Calculated properties

Q: What does GGA-PBEsol give for orthorhombic In2Ag3La in Cmmm, no. 65?
A: The lowest zone-centre optic mode frequency (negative when imaginary) is 17.57 cm-1, the electron-phonon interaction constant lambda is 0.472 and the electronic mean free path ℓ at 300 K is 7.365 nm.

Task: estimate the GGA-PBEsol result for rhombohedral InMgCaNaBr6 in R3, no. 146.
Answer: lowest zone-centre optic mode frequency (negative when imaginary) 39.10 cm-1, mean high-frequency relative permittivity 3.766, orientationally averaged refractive index in the long-wavelength limit 1.941 and refractive index difference ne − no -0.042

Q: What does GGA-PBEsol give for rhombohedral CrTi2N in R-3m, no. 166 (at the lattice parameters of Zr2CrN)?
A: The lowest zone-centre optic mode frequency (negative when imaginary) is 82.13 cm-1.

Q: What does r²SCAN give for monoclinic AlZnCu4 in C2/m, no. 12 ((100) in-plane biaxial strain of +1.5%, no out-of-plane cell relaxation) (remark: doubtful: it relaxed to a cell whose proportions differ from the given one's by over 8%)?
A: The lowest zone-centre optic mode frequency (negative when imaginary) is 104.7 cm-1.

Task: estimate the GGA-PBEsol result for palmierite-type Nb2Ba3O8 in R-3m, no. 166 ((10-10) plane strained biaxially by -3%).
Answer: lowest zone-centre optic mode frequency (negative when imaginary) -67.21 cm-1, mean high-frequency relative permittivity 3.942 and orientationally averaged refractive index in the long-wavelength limit 1.985

Q: What does HISS give for monoclinic SnCdGeO5 in C2/c, no. 15?
A: The lowest zone-centre optic mode frequency (negative when imaginary) is -30.65 cm-1.

Task: estimate the r²SCAN result for 2H-AlAgO2 ((0001) plane strained biaxially by +2%).
Answer: lowest zone-centre optic mode frequency (negative when imaginary) 48.78 cm-1, mean phonon thermal conductivity κph at a temperature of 300 K 32.48 W m-1 K-1, phonon thermal conductivity perpendicular to the c-axis at 300 K 32.10 W m-1 K-1, lattice thermal conductivity parallel to c (300 K) 33.25 W m-1 K-1 and average lattice thermal conductivity of the isotopically pure crystal at 300 K 32.84 W m-1 K-1

Q: What does r²SCAN give for monoclinic CuCrTe4 in P2/m, no. 10 ((100) plane strained biaxially by -1.5%)?
A: The lowest zone-centre optic mode frequency (negative when imaginary) is 50.83 cm-1.

Experimentally, ZnS (cubic, F-43m) has a thermal conductivity of 27 W/(m K) (single crystal, undoped). Experimentally, ZnS (wurtzite, P63mc) has a thermal conductivity of 27 W/(m K) (in the basal plane). Experimentally, ZnS (zincblende, F-43m) has a thermal conductivity of 0.26 W/(cm K) (300 K).
Task: estimate the GGA-PBEsol result for 4H-ZnS.
Answer: lowest zone-centre optic mode frequency (negative when imaginary) 56.91 cm-1, mean phonon thermal conductivity κph at a temperature of 300 K 33.81 W m-1 K-1, phonon thermal conductivity perpendicular to the c-axis at 300 K 34.29 W m-1 K-1, lattice thermal conductivity parallel to c (300 K) 32.85 W m-1 K-1 and average lattice thermal conductivity of the isotopically pure crystal at 300 K 38.24 W m-1 K-1

Q: What does GGA-PBEsol give for rhombohedral Li2CsSbBr6 in R-3, no. 148?
A: The lowest zone-centre optic mode frequency (negative when imaginary) is 31.88 cm-1, the mean high-frequency relative permittivity is 3.443, the orientationally averaged refractive index in the long-wavelength limit is 1.856 and the refractive index difference ne − no is -0.237.

Q: What does PET-OMAD-S (machine-learned potential) give for cubic Ni2Ti in Fd-3m, no. 227 (-1.6% uniaxial deformation along [001])?
A: The lowest zone-centre optic mode frequency (negative when imaginary) is 29.53 cm-1.

Task: estimate the HSE result for Na2Ga2S3Se in C2.
Answer: lowest zone-centre optic mode frequency (negative when imaginary) 76.82 cm-1